First-principles data

| crystal | symmetry | system | expt. | method | calculated band gap [eV] |
|---|---|---|---|---|---|
| Mg3Pd2In | P4/mmm | - | - | rVV10 | 0.0 |
| hafnium monosulfide | P63/mmc | lattice fixed to that of TiS | - | DFT-PBEsol | 0.0 |
| Ta2B | R3m | - | Ta2B (C16 (Al2Cu type), I4/mcm): band gap 0 eV (a metal, no gap) | DFT (r2SCAN) | 0.0 |
| CdSn2ZnTe4 | C2/m | - | - | hybrid DFT (HSE06) | 0.0 |
| yttrium monoaluminate | Pnma | - | - | hybrid DFT (HSE06) | 7.4 |
| BaAuAl2Ge | I4mm | - | - | hybrid DFT (HSE06) | 0.0 |
| CaZnN | P42/mmc | - | - | DFT-PBEsol | 0.0 |
| InGaAl2N4 | C2/m | under an applied pressure of 4 GPa | - | hybrid DFT (HSE06) | 3.6 |